{"compound": "ReTaS4", "space_group": "P-6m2, no. 187", "method": "PBE+D3(BJ)", "density of states within about 0.2 eV of the Fermi energy [states/eV per atom]": 0.676, "spin polarisation near the Fermi level [%]": 11.25, "highest spin moment of any atom [μB]": 0.249}
{"compound": "Mo3W", "space_group": "P2/m, no. 10", "system": "-2.4% uniaxial strain along [001]", "method": "DFT (r2SCAN)", "density of states within about 0.2 eV of the Fermi energy [states/eV per atom]": 0.518, "average v_F [10⁵ m/s]": 7.595, "applied uniaxial stress (σ > 0 for tension) [GPa]": -9.100}
{"compound": "AgPd", "space_group": "P3m1", "system": "-1.2% biaxial strain in the (11-20) plane", "method": "AM05", "density of states within about 0.2 eV of the Fermi energy [states/eV per atom]": 0.695, "average v_F [10⁵ m/s]": 4.369, "total energy per atom referenced to zero strain [meV/atom]": 3.030, "⟨σ_∥⟩ (tension positive) [GPa]": -2.671}
{"compound": "In3AgNi2", "space_group": "Cmmm, no. 65", "method": "rSCAN", "density of states within about 0.2 eV of the Fermi energy [states/eV per atom]": 0.491}
{"compound": "WGeSi", "space_group": "I4mm, no. 107", "system": "+2.25% shear strain between [100] and [001]", "method": "DFT (PBEsol)", "density of states within about 0.2 eV of the Fermi energy [states/eV per atom]": 0.166, "average v_F [10⁵ m/s]": 4.928, "total energy per atom referenced to zero strain [meV/atom]": 4.123, "σ_shear [GPa]": 4.124}
{"compound": "ReSTe", "space_group": "P-6m2, no. 187", "method": "r2SCAN+rVV10", "density of states within about 0.2 eV of the Fermi energy [states/eV per atom]": 0.613, "spin polarisation near the Fermi level [%]": 19.11, "highest spin moment of any atom [μB]": 0.756}
{"compound": "Pd6GeSi2", "space_group": "P-62m, no. 189", "system": "+3% biaxial strain in the (0001) plane, other dimensions held", "method": "r2SCAN+rVV10", "density of states within about 0.2 eV of the Fermi energy [states/eV per atom]": 0.212}
{"compound": "orthorhombic Cu2GeSe3", "space_group": "Imm2", "system": "-0.5% biaxial strain in the (001) plane", "method": "WC", "density of states within about 0.2 eV of the Fermi energy [states/eV per atom]": 0.149}